Simulation summary

- LaEr2Si4(110) in No. 71: DFT (r2SCAN) work function 3.63 eV
- Zr2MoO6 in No. 2: r2SCAN+U energy of formation -3.17 eV/atom
- GaCrO3 in No. 12: HSEsol calculated band gap 4.44 eV
- Hf3NbC4 in No. 166: DFT (r2SCAN) root-mean-square Fermi velocity 6.00 10⁵ m/s, plasma frequency along a 4.40 eV, plasma frequency along b 4.40 eV, plasma frequency along c 3.89 eV
- Cu2MgSiO5 in No. 12, temperature: 300, mass of: Mg, mass: 58.7: Boltzmann equation in r2SCAN+U, with Mg's mass set to 58.7 (remark: without scattering by spins) mean lattice thermal conductivity at 300 K by the Boltzmann equation in r2SCAN+U, with one element's mass changed 6.35 W/(m K), lattice thermal conductivity in its best direction at 300 K by the Boltzmann equation in r2SCAN+U, with one element's mass changed 9.63 W/(m K), lattice thermal conductivity in its worst direction at 300 K by the Boltzmann equation in r2SCAN+U, with one element's mass changed 3.94 W/(m K), ratio of the best direction's lattice thermal conductivity to the worst's at 300 K by the Boltzmann equation in r2SCAN+U, with one element's mass changed 2.45, mean lattice thermal conductivity with one isotope of each element at 300 K by the Boltzmann equation in r2SCAN+U, with one element's mass changed 6.40 W/(m K), lattice thermal conductivity along a at 300 K by the Boltzmann equation in r2SCAN+U, with one element's mass changed 6.44 W/(m K)
- ScTiAs in No. 139: DFT (r2SCAN) largest atomic moment 0.61 μB, magnetisation 0.00 T, size of the spin polarisation at Fermi level 0.00 %, lead of parallel spins over the best other order -28 meV per magnetic atom
- SrCaSi in Pnma: vdW-DF-cx density 2.94 g/cm³, energy above competing phases -17 meV/atom
- Sc4Ni2C5 in No. 25: DFT (r2SCAN) density 4.57 g/cm³, energy above competing phases -8 meV/atom, cohesive energy 6.30 eV/atom, states at Fermi level 0.21 per eV per atom
- NaCaMnO4 in No. 62: r2SCAN+U, Reuss's bound at 300 K Reuss bulk modulus at 300 K by r2SCAN+U 65.0 GPa
- ZrMo7 in No. 123: DFT (PBEsol) energy of formation -0.02 eV/atom
- HoCrO4 in No. 141: hybrid DFT (HSE06) energy of formation -2.59 eV/atom
- LaCrPO6 in Cc: r2SCAN+U free path beyond which half of the heat is carried at 300 K by the Boltzmann equation in r2SCAN+U 14.4 nm, share of the heat-carrying phonons' scattering that is by four-phonon collisions at 300 K by the Boltzmann equation in r2SCAN+U 5.5 %
- Sc4C2S in No. 166: DFT (r2SCAN) (remark: the magnetic order is undecided) net moment 0.05 μB/atom
- Fe2Zn(110) in No. 139: r2SCAN+rVV10 work function 4.81 eV
- Ca2AlO3Br in No. 129: DFT (r2SCAN) volume 14.9 Å³/atom
- YMoO3 in No. 62: hybrid DFT (HSE06) free path beyond which half of the heat is carried at 300 K by the Boltzmann equation in HSE06 4.3 nm, share of the heat-carrying phonons' scattering that is by four-phonon collisions at 300 K by the Boltzmann equation in HSE06 24.9 %
- Ga2TeSe2 in No. 9, bands: hse06, direction: fastest, kelvin: 300, field: 100, length: 50: ensemble Monte Carlo (on r2SCAN's valleys corrected by HSE06) electron mobility along the field by Monte Carlo 910 cm²/(V s)
- Co2ZnSi in P4/mmm: DFT (PBEsol) energy of formation -0.44 eV/atom
- ScAsO3 in R3m: G0W0@r2SCAN, before the exciton calculated band gap by G0W0, before the exciton 6.41 eV
- corundum-type Cr2O3: r2SCAN+U bulk modulus 233 GPa; vs experiment: bulk modulus = 238 GPa (corundum type, Birch-Murnaghan fit, K' fixed at 4)
- Cs3Bi in No. 225: r2SCAN+rVV10 density 5.15 g/cm³, energy above competing phases -107 meV/atom, cohesive energy 1.76 eV/atom; vs experiment: density = 4.92 g/cm³ (β)
- PrSeBr in No. 14, wavelength: 200, thickness: 2000, diameter: 50, bias: 3, gap: HSE06, bands: semilocal: HSE06, without spin-orbit coupling (remark: 4f levels left out) calculated band gap in the photodiode 2.97 eV
- Ta2Be(101) in No. 140: DFT (r2SCAN) work function 4.05 eV
- ilmenite-type CuVO3 in R-3, start: r²SCAN, carriers: electrons: G0W0@r2SCAN, with spin-orbit coupling where it matters, averaged at 300 K, over all directions mean electron mass by G0W0 3.38 mₑ
- Ta8Ir in No. 139: r2SCAN+rVV10 energy of formation -0.22 eV/atom
- Sc2RuAu in Fm-3m: DFT (r2SCAN) volume 17.7 Å³/atom
- BaYCuS3 in No. 63: hybrid DFT (HSE06) energy of formation -1.94 eV/atom
- Ta3GaC2 in P63/mmc, (10-10) surface: DFT (r2SCAN) surface energy 2.13 J/m2
- Ti2InN in No. 194: DFT (r2SCAN) energy of formation -1.20 eV/atom
- Ag2CdSnTe3S in No. 8: DFT (r2SCAN) shear modulus 14 GPa, Young's modulus 37 GPa
- CdIn2GeN4 in No. 31, temperature: 300: DFT (r2SCAN) lattice thermal conductivity in its best direction at 300 K by the Boltzmann equation in r2SCAN 31.96 W/(m K), mean lattice thermal conductivity with one isotope of each element at 300 K by the Boltzmann equation in r2SCAN 31.51 W/(m K), share of the heat-carrying phonons' scattering that is by four-phonon collisions at 300 K by the Boltzmann equation in r2SCAN 4.9 %, free path beyond which half of the heat is carried at 300 K by the Boltzmann equation in r2SCAN 288.6 nm, lattice thermal conductivity along a at 300 K by the Boltzmann equation in r2SCAN 31.02 W/(m K), lattice thermal conductivity along b at 300 K by the Boltzmann equation in r2SCAN 27.93 W/(m K)
- YAlO3 in No. 62, element: O, hole: whole: r2SCAN, with a whole hole first inflection of the O K edge with a whole hole 533.9 eV, first peak of the O K edge with a whole hole 536.1 eV, cross-section at the first peak of the O K edge with a whole hole 1.010 Mb, tallest peak of the O K edge with a whole hole 542.1 eV